Computed values

When the Sc surface vacancy on CrB-structured ScSi(010) with mixed Sc–Si termination (unreconstructed surface, lowest-energy termination) is calculated with GGA-PBEsol (remark: the same calculation in r2SCAN missed its lab check on pure metals' adatoms), the migration energy barrier in the [001] direction is 3.01 eV, the effective diffusion barrier along [001], formation energy plus migration barrier, stoichiometric crystal at 300 °C is 3.73 eV, the migration energy barrier transverse to [001] is 3.19 eV and the effective diffusion barrier across [001], formation energy plus migration barrier, stoichiometric crystal at 300 °C is 3.90 eV.
We ran r²SCAN on ZrO₂:La (Pca2₁, 6.25% cation-site substitution, 1.56% of O sites vacant for charge balance) ((111) film, -1% biaxial strain, one Zr₃₀La₂O₆₃ SQS) (remark: not checked against measurements) and found that its a-axis length is 5.291 Å, its lattice constant b is 5.082 Å and its lattice parameter c is 5.136 Å.
We ran r²SCAN on an O atom (bonded to 1 In, 2 Ga and 1 Zn; 3.28 Å from the defect) at an O vacancy (charge 0; the missing O was bonded to 3 Ga; nearest metals Ga at 1.6 Å, Ga at 1.8 Å, Ga at 2.4 Å, Zn at 2.7 Å and Ga at 3.5 Å) in amorphous 1:2:1 indium-gallium-zinc oxide (remark: such values missed their lab check; a learned potential made the glass) and found that its ¹⁷O quadrupolar coupling constant C_Q is 1.63 MHz and its quadrupolar asymmetry parameter η_Q is 0.32.
We ran rev-vdW-DF2 on gaseous Ga(BH4)(Me)2 (from the crystal with space group P212121, 4 formula units per primitive cell) and found that its electric dipole moment is 2.72 D, its lowest harmonic frequency ω_min is 43 cm-1, its average Ga–C bond length is 1.955 Å and its average Ga–B bond length is 2.228 Å.
When the band of the rock of CH3 bonded to Si (mixed with the antisymmetric Si-C stretch of CH3 bonded to Si; the 3rd highest in wavenumber of 3 such; 3 modes per cell) at the reacting site after the step Si-H* + SiMe3(NMe2) → Si-SiMe3* + HNMe2 on Si(100)-(2×1), with one H on each dimer atom (1.2 nm² cell) is calculated with r2SCAN+rVV10 (remark: not checked against measurements; this method's intensities are noisy on Si and Ge, and weak ones by twofold or more; the product may have lower forms), the per-cell infrared absorption intensity for light polarized normal to the surface is 0.4 km/mol.
We ran RPBE on r2SCAN+rVV10 geometries on one Pd atom on free-standing pristine monolayer 1H-MoS2 (remark: not checked against measurements; the top is a crossing of two electronic states; assumes that the spin changes freely) and found that its ΔE‡ for passage through the sheet, relative to the landing site is 5.99 eV.
When an ordered monolayer of the sulfonic acid C10H5F17O3S (R-SO3H → RSO3* + ½ H2, R = 1H,1H,2H,2H-perfluorodecyl) on (111) face of bare copper (molecules packed at 2.6 per nm², 1 to a cell) is calculated with BEEF-vdW on rev-vdW-DF2 geometries (remark: not checked against measurements), the average reaction energy per adsorbate (uncoated surface and gas as reference, negative = favourable) is -1.47 eV and the Φ_bare is 4.99 eV.
We ran transition-state theory on rev-vdW-DF2//r2SCAN+rVV10 on the etch step (*O)3Si(OH) + HF(g) + NH3(g) → (*O)2SiF(OH) + *OH + NH3(g) (HF breaking the Si-O back bond, with NH3 as the proton's relay) on α-quartz SiO2(10-10) with 7.6 vicinal silanols per nm² (1.31 nm² surface cell) (remark: r2SCAN+rVV10 missed its lab check on barriers; the products lie above the transition state) and found that its log10 of the forward rate constant (s⁻¹) at 25 °C, starting from the adsorbed reactant is -13.2, its log10 of the forward rate constant (s⁻¹) at 250 °C, starting from the adsorbed reactant is -2.4 and its log10 of the forward rate constant (s⁻¹) at 600 °C, starting from the adsorbed reactant is 3.4.
We ran a collision-limit estimate on PBE0-D3(BJ) on the gas-phase reaction TaCl4(NEtMe) → TaCl4 + NEtMe (remark: not checked against measurements) and found that its log₁₀ of the upper-bound high-pressure-limit rate coefficient in s⁻¹ at 200 °C is -13.2, its log₁₀ of the upper-bound high-pressure-limit rate coefficient in s⁻¹ at 300 °C is -7.5 and its log₁₀ of the upper-bound high-pressure-limit rate coefficient in s⁻¹ at 400 °C is -3.5.
We ran LAK + defect scattering theory on Au on Al's site in AuAl (P21/m) (the 2e Al site whose nearest neighbor is Au at 2.59 Å, cell with β = 92°) (remark: not checked against measurements) and found that its Δρ_0,avg/c in the dilute limit is 9.12 μΩ cm per at.%.
We ran RPBE//rev-vdW-DF2 on the reaction Ru(dmbd)(CO)3* + O* → Ru(CO)3* + CH3C(CH2)C(CH2)(CH3)O* on Ru(0001) precovered with 5.0 O per nm² (1.59 nm² cell, dmbd: 2,3-dimethylbutadiene) (remark: only an estimate, as no saddle converged) and found that its activation energy relative to the separately adsorbed reactants is 3.35 eV.
When the conversion of [WO₂(OH)₂(H₂O)₂] to [WO₂(H₃SiO₄)(OH)(H₂O)₂] in water with uptake of H₄SiO₄ and release of H₂O (ligand, in any protonation state: silicate) is calculated with DLPNO-CCSD(T)/CBS//B3LYP-D4 plus ωB97M-V/SMD solvation with no outer waters (remark: not checked against measurements, and ωB97M-V/SMD's mean absolute error on binding constants is 8.1 log units), the log K at 25 °C is 1.9.